- Ba2 Ce1 F8 K1 (I-4m2): hybrid DFT (HSE06) maximum absolute local magnetic moment on Ce (atomic-sphere integration) 0.95 μB
- MgNi$_2$SbO$_6$ (R3): hybrid DFT (HSE06) maximum absolute local magnetic moment on Ni (atomic-sphere integration) 1.66 μB
- samarium vanadium oxide (SmVO$_3$) (P2$_1$/c): hybrid DFT (HSE06) (remark: 4f moments left out) maximum absolute local magnetic moment on V (atomic-sphere integration) 1.50 μB
- cesium vanadium bromide (CsV$_2$Br$_8$) (P$\bar{1}$): hybrid DFT (HSE06) maximum absolute local magnetic moment on V (atomic-sphere integration) 1.78 μB
- rubidium palladium oxide (Rb$_3$Pd$_2$O$_6$) (R$\bar{3}$): hybrid DFT (HSE06) maximum absolute local magnetic moment on O (atomic-sphere integration) 0.47 μB, maximum absolute local magnetic moment on Pd (atomic-sphere integration) 0.17 μB
- potassium cadmium fluoride (KCd$_2$F$_6$) (P$\bar{3}$1m): hybrid DFT (HSE06) maximum absolute local magnetic moment on F (atomic-sphere integration) 0.21 μB, maximum absolute local magnetic moment on Cd (atomic-sphere integration) 0.11 μB
- barium yttrium palladium oxide (Ba$_3$YPd$_2$O$_9$) (P6$_3$/mmc): hybrid DFT (HSE06) maximum absolute local magnetic moment on Pd (atomic-sphere integration) 0.18 μB, maximum absolute local magnetic moment on O (atomic-sphere integration) 0.14 μB
- strontium aluminum iridium oxide (SrAlIrO$_6$) (P312): hybrid DFT (HSE06) maximum absolute local magnetic moment on Ir (atomic-sphere integration) 0.75 μB, maximum absolute local magnetic moment on O (atomic-sphere integration) 0.22 μB
- SrAg2IrCl8 (P2/m): hybrid DFT (HSE06) maximum absolute local magnetic moment on Ir (atomic-sphere integration) 0.36 μB, maximum absolute local magnetic moment on Cl (atomic-sphere integration) 0.11 μB
- KCl$_2$F$_8$ (I422): hybrid DFT (HSE06) maximum absolute local magnetic moment on Cl (atomic-sphere integration) 0.17 μB
- rubidium protactinium oxide (Rb$_6$PaO$_6$) (R$\bar{3}$): hybrid DFT (HSE06) maximum absolute local magnetic moment on O (atomic-sphere integration) 0.36 μB
- FrZn2F6 (P-31m): hybrid DFT (HSE06) maximum absolute local magnetic moment on F (atomic-sphere integration) 0.20 μB, maximum absolute local magnetic moment on Zn (atomic-sphere integration) 0.14 μB
- cesium nickel iron chloride (CsNiFe$_2$Cl$_8$) (C2/m): hybrid DFT (HSE06) maximum absolute local magnetic moment on Fe (atomic-sphere integration) 4.05 μB, maximum absolute local magnetic moment on Ni (atomic-sphere integration) 1.66 μB, maximum absolute local magnetic moment on Cl (atomic-sphere integration) 0.18 μB
- K3Tl2US6 (P-1): hybrid DFT (HSE06) maximum absolute local magnetic moment on U (atomic-sphere integration) 1.11 μB
- Cs3Co2Cl8 (R-3m): hybrid DFT (HSE06) maximum absolute local magnetic moment on Co (atomic-sphere integration) 3.00 μB, maximum absolute local magnetic moment on Cl (atomic-sphere integration) 0.18 μB
- Ce1 Cl2 F1 (C2/c): hybrid DFT (HSE06) maximum absolute local magnetic moment on Ce (atomic-sphere integration) 0.93 μB
- Co4As3S5 (R3): hybrid DFT (HSE06) maximum absolute local magnetic moment on Co (atomic-sphere integration) 0.99 μB
- Ce$_2$S$_3$F (Ibam): hybrid DFT (HSE06) maximum absolute local magnetic moment on Ce (atomic-sphere integration) 0.96 μB